* Cu6TaVTe8 (P-4m2): r2SCAN+rVV10 volume 25 Å³ per atom
* Rh4IrGa5 (P4/mmm): r²SCAN volume 14 Å³ per atom
* Tl4Ce3MnSe8 (R-3m): r2SCAN+rVV10 volume 29 Å³ per atom
* Cu2AsPO7 (Cm): r²SCAN volume 12 Å³ per atom
* BaSr2CaPt (P4/mmm): r²SCAN volume 45 Å³ per atom
* ScHfAg4 (P4/mmm): r²SCAN volume 18 Å³ per atom
* SrRh3BAs (Cmcm): r²SCAN volume 17 Å³ per atom
* KLiSbCl6 (P-31c): r2SCAN+rVV10 volume 28 Å³ per atom
* CrMo2Te6 (C2/m): r2SCAN+rVV10 volume 26 Å³ per atom
* Sr2BiNbO6 (Pn-3): r²SCAN volume 15 Å³ per atom
* ZrNbPd (P4/nmm): r²SCAN volume 18 Å³ per atom
* Y2Au4Ga3Ge (P-4m2): r²SCAN volume 20 Å³ per atom
* Cs2Na(NH2)3 (P42/m): r²SCAN volume 16 Å³ per atom
* CuMnZrS4 (Imma): r²SCAN volume 19 Å³ per atom
* TiTaWMo (F-43m): r²SCAN volume 16 Å³ per atom
* ScPdAgAl (F-43m): r²SCAN volume 17 Å³ per atom